At the optB88-vdW//rev-vdW-DF2 level, the reaction Co(CO)* → Co* + CO* on Si-terminated CoSi2(111) precovered with 16.1 Si per nm² (slab area 1.12 × 10⁻¹⁴ cm² per cell) (remark: this method puts whole depositions too far uphill) shows a ΔE_rxn (species adsorbed separately) of 1.83 eV.

According to optB88-vdW//rev-vdW-DF2, breakdown of CNH2 already adsorbed on Al-terminated RuAl(100) into NH2* and adsorbed C (remark: not checked against measurements) has a ΔE_rxn (species adsorbed separately) of -0.87 eV.

At the r2SCAN+rVV10//rev-vdW-DF2 level, SiH4* → SiH3* + H* on Cu(111) (remark: not checked against measurements) shows a ΔE_rxn (species adsorbed separately) of -0.52 eV.

At the r2SCAN+rVV10//rev-vdW-DF2 level, the reaction CH4* → CH3* + H* on Al-terminated θ-CuAl2(001) precovered with 8.2 CH3 per nm² (slab area 1.46 × 10⁻¹⁴ cm² per cell) (remark: not checked against measurements; the surface itself rearranges; the layer rearranges into a higher form than its reference, and a lower one may exist) shows a ΔE_rxn (species adsorbed separately) of 1.16 eV.